DFT results

ordered GaP0.8Sb0.2 (Imm2)
functional: PET-MAD-S 1.6 (machine-learned potential)
remark: without LO-TO splitting
top optical phonon: 374 cm-1